Computed values

formula  symmetry  case  method  remark  result
Au₂RuBr₆  R-3, rhombohedral  on the lattice of Ag2RuBr6  TM  -  electronic DOS in a window of about ±0.2 eV centered on the Fermi energy 0.929 states/eV per atom; spin polarization near EF -27.88 %; largest atomic spin magnetic moment 0.634 Bohr magnetons
Sc₂SbBi  P6₃/mmc, hexagonal  -  SevenNet-l3i5 (machine-learned potential)  -  lowest zone-center optical phonon frequency (negative if imaginary) 47.35 1/cm
Ta₂O₅  Cmmm, orthorhombic  -  PBEsol+D3(BJ)-ATM  without LO-TO splitting  ω_max(Γ) 861 1/cm
Sb₂S₂Se  R-3m, rhombohedral  -  SevenNet-0+D3(BJ) (machine-learned potential)  -  ΔEf -0.33 eV per atom
HfSn₂GeO₈  Immm, orthorhombic  -  PBEsol  -  ΔEf -2.13 eV per atom
Ti₂SiC  P4/mmm, tetragonal  +1% uniaxial strain along [100]  MS1  -  cell volume per atom 13.4 Å³ per atom
B₄P₂BiSb  P-4m2, tetragonal  -  HSE06  -  ΔEf 0.20 eV per atom
BaBi₂O₄  R-3m, rhombohedral  -  optB88-vdW  -  cell volume per atom 21.4 Å³ per atom
LaAgOSe  P4/nmm, tetragonal  -  vdW-DF2  -  electron band mass 0.24 m₀
CoPt₂Ni  P4/mmm, tetragonal  -  r2SCAN  without LO-TO splitting  ω_max(Γ) 238 1/cm
Ca3W2O9  R-3m  -  SOGGA  -  ΔEf -2.62 eV per atom
CsIrSe₂  R3m, rhombohedral  -  PBEsol  doubtful  static k value 12.8